Within transition-state theory with Eckart tunneling on ωB97M-V//ωB97X-D3(BJ), the ligand redistribution WH(O)F3(g) + BH3(g) → WH2(O)F2(g) + BH2F(g) (remark: not checked against measurements; in ωB97M-V at 300 °C it's limited by collisions, so only an upper bound; overstated, as the saddle lies below the reactants) is found to have a log10 of the high-pressure-limit rate constant (cm³ molecule⁻¹ s⁻¹) at 100 °C of -9.2, a log10 of the high-pressure-limit rate constant (cm³ molecule⁻¹ s⁻¹) at 200 °C of -9.2, a log10 of the high-pressure-limit rate constant (cm³ molecule⁻¹ s⁻¹) at 300 °C of -9.2 and a log10 of the high-pressure-limit rate constant (cm³ molecule⁻¹ s⁻¹) at 400 °C of -9.3.
Within transition-state theory with Eckart tunneling on PBE0-D3(BJ)//ωB97X-D3(BJ), the gas-phase ligand exchange SiH3I + BH3 → SiH4 + BH2I (remark: not checked against measurements) is found to have a log10 of the high-pressure-limit rate constant (cm³ molecule⁻¹ s⁻¹) at 100 °C of -16.5, a log10 of the high-pressure-limit rate constant (cm³ molecule⁻¹ s⁻¹) at 200 °C of -15.7, a log10 of the high-pressure-limit rate constant (cm³ molecule⁻¹ s⁻¹) at 300 °C of -15.2 and a log10 of the high-pressure-limit rate constant (cm³ molecule⁻¹ s⁻¹) at 400 °C of -14.8.
Within transition-state theory with Eckart tunneling on PW6B95-D3(BJ)//ωB97X-D3(BJ), the gas-phase reaction of Rh(CH2CHCH2)(CO) with CH3OH giving the oxidative-addition product RhH(CH2CHCH2)(CH3O)(CO) (remark: the same calculation in ωB97M-V missed its lab check on rates; may be far slower at low pressure) is found to have a log10 of the high-pressure-limit rate constant (cm³ molecule⁻¹ s⁻¹) at 100 °C of -22.2, a log10 of the high-pressure-limit rate constant (cm³ molecule⁻¹ s⁻¹) at 200 °C of -20.6, a log10 of the high-pressure-limit rate constant (cm³ molecule⁻¹ s⁻¹) at 300 °C of -19.5 and a log10 of the high-pressure-limit rate constant (cm³ molecule⁻¹ s⁻¹) at 400 °C of -18.8.
Within transition-state theory with Eckart tunneling on PW6B95-D3(BJ)//ωB97X-D3(BJ), the gas-phase protolysis WHCl5 + H2 → WH2Cl4 + HCl (remark: the same calculation in ωB97M-V missed its lab check on rates; a lower saddle may exist) is found to have a log10 of the high-pressure-limit rate constant (cm³ molecule⁻¹ s⁻¹) at 100 °C of -25.1, a log10 of the high-pressure-limit rate constant (cm³ molecule⁻¹ s⁻¹) at 200 °C of -22.4, a log10 of the high-pressure-limit rate constant (cm³ molecule⁻¹ s⁻¹) at 300 °C of -20.5 and a log10 of the high-pressure-limit rate constant (cm³ molecule⁻¹ s⁻¹) at 400 °C of -19.3.
Within transition-state theory with Eckart tunneling on r²SCAN-D4//ωB97X-D3(BJ) (ωB97X-V for some structures), the gas-phase reaction of Ru(C6H6) with HF giving the oxidative-addition product RuH(C6H6)F (remark: the same calculation in ωB97M-V missed its lab check on rates; needs a change of spin, so may be far slower; may be far slower at low pressure; a path in another spin may be far faster) is found to have a log10 of the triplet-channel high-pressure limiting rate coefficient in cm³ molecule⁻¹ s⁻¹ at 100 °C of -10.5, a log10 of the triplet-channel high-pressure limiting rate coefficient in cm³ molecule⁻¹ s⁻¹ at 200 °C of -10.6, a log10 of the triplet-channel high-pressure limiting rate coefficient in cm³ molecule⁻¹ s⁻¹ at 300 °C of -10.6 and a log10 of the triplet-channel high-pressure limiting rate coefficient in cm³ molecule⁻¹ s⁻¹ at 400 °C of -10.6.
Within transition-state theory with Eckart tunneling on r²SCAN-D4//ωB97X-D3(BJ), the ligand redistribution NbI5(g) + SiCl4(g) → NbClI4(g) + SiCl3I(g) (remark: not checked against measurements) is found to have a log10 of the high-pressure-limit rate constant (cm³ molecule⁻¹ s⁻¹) at 100 °C of -30.6, a log10 of the high-pressure-limit rate constant (cm³ molecule⁻¹ s⁻¹) at 200 °C of -27.5, a log10 of the high-pressure-limit rate constant (cm³ molecule⁻¹ s⁻¹) at 300 °C of -25.4 and a log10 of the high-pressure-limit rate constant (cm³ molecule⁻¹ s⁻¹) at 400 °C of -23.9.
the ligand redistribution Ta(CH3O)5(g) + AlCl3(g) → Ta(CH3O)4Cl(g) + Al(CH3O)Cl2(g) was studied in transition-state theory with Eckart tunneling on PBE0-D3(BJ)//ωB97X-D3(BJ) (remark: not checked against measurements; in ωB97M-V at 300 °C it's limited by collisions, so only an upper bound; overstated, as the saddle lies below the reactants; the pair may be trapped as a complex), where its log10 of the high-pressure-limit rate constant (cm³ molecule⁻¹ s⁻¹) at 100 °C equals -9.6, its log10 of the high-pressure-limit rate constant (cm³ molecule⁻¹ s⁻¹) at 200 °C equals -9.6, its log10 of the high-pressure-limit rate constant (cm³ molecule⁻¹ s⁻¹) at 300 °C equals -9.6 and its log10 of the high-pressure-limit rate constant (cm³ molecule⁻¹ s⁻¹) at 400 °C equals -9.5.
Within transition-state theory with Eckart tunneling on ωB97M-V//ωB97X-D3(BJ), the reaction of SiHCl3 with CH3CH2OH to form SiHCl2OCH2CH3 and HCl in the gas phase (remark: this method missed its lab check on rates; part of the path wasn't followed, so the barrier may be higher) is found to have a log10 of the high-pressure-limit rate constant (cm³ molecule⁻¹ s⁻¹) at 100 °C of -21.2, a log10 of the high-pressure-limit rate constant (cm³ molecule⁻¹ s⁻¹) at 200 °C of -19.9, a log10 of the high-pressure-limit rate constant (cm³ molecule⁻¹ s⁻¹) at 300 °C of -19.1 and a log10 of the high-pressure-limit rate constant (cm³ molecule⁻¹ s⁻¹) at 400 °C of -18.4.